formula & space group & functional & result \\
\hline
Tl3PaSn2S6 & C2/m, no. 12 & r²SCAN+rVV10 & effective mass of electrons at an angle of 3° to [101] 9.5 m0; effective mass of electrons at an angle of 6° to [10−1] 23 m0; electron effective mass along b 24 m0 \\
Na3CdIn3Br8 & R-3m, no. 166 & r²SCAN+rVV10 & electron effective mass in the ab plane 0.65 m0; conduction-band effective mass along c 0.53 m0 \\
K3AuBr2 & I4/mmm, no. 139 & r²SCAN+rVV10 & electron effective mass in the ab plane 0.38 m0 \\
NaScSiO4 & Pnma, no. 62 & r²SCAN & electron effective mass along b 1.5 m0; electron effective mass along the a axis 1.9 m0; conduction-band effective mass along c 2.1 m0 \\
Ag2HgO4 & I41/a & r²SCAN & electron effective mass in the ab plane 2.2 m0; conduction-band effective mass along c 4.6 m0 \\
Nd3SbO7 & Cmcm, no. 63 & r²SCAN & electron effective mass along the a axis 0.48 m0; electron effective mass along b 0.60 m0; conduction-band effective mass along c 0.64 m0 \\
BaSiP2 & I-42d & r²SCAN+rVV10 & electron effective mass in the ab plane 0.40 m0; conduction-band effective mass along c 0.71 m0 \\
TlRuF5 & C2/c, no. 15 & r²SCAN & electron effective mass along the a axis 9.1 m0; electron effective mass perpendicular to the ab plane 12 m0 \\
KCuPO4·H2O & P21/c, no. 14 & r²SCAN & electron effective mass along b 5.5 m0; conduction-band effective mass along c 20 m0 \\
Ce3AlS6 & Cmc21 & r²SCAN & electron effective mass along the a axis 9.0 m0; conduction-band effective mass along c 11 m0; electron effective mass along b 20 m0 \\
HgIn2SnI4 & C2/m, no. 12 & r²SCAN+rVV10 & electron effective mass along b 0.28 m0; effective electron mass at 5° to the ab-plane normal 0.31 m0; me* at 5° from a 0.33 m0 \\
Ge4SiSe6 & Cc, no. 9 & r²SCAN+rVV10 & effective mass of electrons at an angle of 2° to [10−1] 1.0 m0; effective mass of electrons at an angle of 16° to [101] 3.0 m0; electron effective mass along b 5.5 m0 \\
crocoite (PbCrO4) & - & r²SCAN & me* at 4° from a 0.51 m0; electron effective mass along b 2.3 m0; effective electron mass at 4° to the ab-plane normal 2.7 m0 \\
BaTiS3 & Cmc21 & r²SCAN & conduction-band effective mass along c 0.34 m0; electron effective mass along the a axis 0.53 m0; electron effective mass along b 1.1 m0 \\
Cs2PuI2Br4 & I4/mmm & r²SCAN+rVV10 & electron effective mass in the ab plane 30 m0; conduction-band effective mass along c 20 m0 \\
RbMgMnCl5 & C2/c & r²SCAN+U+rVV10 & conduction-band effective mass along c 1.9 m0; electron effective mass along b 3.4 m0; me* (⊥ bc) 4.4 m0 \\